Simulation summary

crystal	space group	system	functional	surface energy [J/m²]
V4Rh	C2/m	(100) surface	r2SCAN	2.85
(11-20) Pd7B3 surface	P63mc, no. 186	-	r2SCAN	1.64